Sc4Ru3Cu (space group P4/mmm, #123) was studied in r²SCAN, where its Cu quadrupolar coupling constant C_Q (absolute value) equals 1.16 MHz and its frequency of the uppermost Cu NQR line equals 0.582 MHz.
Rb2Zn2AsP (space group P-6m2, #187) was studied in r2SCAN+rVV10, where its As quadrupolar coupling constant C_Q (absolute value) equals 27.3 MHz, its frequency of the uppermost As NQR line equals 13.7 MHz, its electric field gradient (EFG) V_zz at phosphorus nuclei equals -2.92 ×10²¹ V/m² and its (V_xx − V_yy)/V_zz at the P site equals 0.00.
Within r²SCAN, Zr2MnIr4Si3 (space group P-4m2, #115) is found to have a Mn quadrupolar coupling constant C_Q (absolute value) of 0.988 MHz and a frequency of the uppermost Mn NQR line of 0.296 MHz.
Within r²SCAN, Zr2TiRu5B2 (space group P4/mbm, #127) is found to have a Ti quadrupolar coupling constant C_Q (absolute value) of 4.47 MHz, a frequency of the uppermost Ti NQR line of 0.958 MHz, an electric field gradient (EFG) V_zz at boron nuclei of 0.06 ×10²¹ V/m², a (V_xx − V_yy)/V_zz at the B site of 0.70, a B quadrupolar coupling constant C_Q (absolute value) of 0.058 MHz and a frequency of the uppermost B NQR line of 0.031 MHz.
Within r2SCAN+U+rVV10, Tl2PbMnCl6 (space group P-1) is found to have a Mn quadrupolar coupling constant C_Q (absolute value) of 6.27 MHz and a frequency of the uppermost Mn NQR line of 1.83 MHz.
Within r2SCAN+rVV10, C2H10GaN (space group C2/c, #15) is found to have a Ga quadrupolar coupling constant C_Q (absolute value) of 76.0 MHz and a frequency of the uppermost Ga NQR line of 38.1 MHz.
BaSrRh4Sn2 (space group P-6m2, #187) was studied in r²SCAN, where its Sr quadrupolar coupling constant C_Q (absolute value) equals 71.4 MHz, its frequency of the uppermost Sr NQR line equals 11.9 MHz, its electric field gradient (EFG) V_zz at tin nuclei equals 19.7 ×10²¹ V/m² and its (V_xx − V_yy)/V_zz at the Sn site equals 0.00.
Ba2In7Ge (space group P-4m2, #115) was studied in r²SCAN, where its Ge quadrupolar coupling constant C_Q (absolute value) equals 47.0 MHz and its frequency of the uppermost Ge NQR line equals 7.83 MHz.
NaZn3(CO3)4 (space group R32, #155) was studied in r²SCAN, where its Zn quadrupolar coupling constant C_Q (absolute value) equals 2.94 MHz and its frequency of the uppermost Zn NQR line equals 0.814 MHz.
Within r2SCAN+rVV10, K4CuAgSb2 (space group C2/m, #12) is found to have a Cu quadrupolar coupling constant C_Q (absolute value) of 41.1 MHz, a frequency of the uppermost Cu NQR line of 20.5 MHz, an electric field gradient (EFG) V_zz at silver nuclei of -19.2 ×10²¹ V/m², a (V_xx − V_yy)/V_zz at the Ag site of 0.10, an electric field gradient (EFG) V_zz at antimony nuclei of 7.97 ×10²¹ V/m² and a (V_xx − V_yy)/V_zz at the Sb site of 0.39.
Within r²SCAN, V6Ga2N (space group I4/mmm, #139) is found to have a N quadrupolar coupling constant C_Q (absolute value) of 0.943 MHz and a frequency of the uppermost N NQR line of 0.708 MHz.
ScInTeO6 (space group P-31c, #163) was studied in r²SCAN, where its O quadrupolar coupling constant C_Q (absolute value) equals 7.19 MHz and its frequency of the uppermost O NQR line equals 2.04 MHz.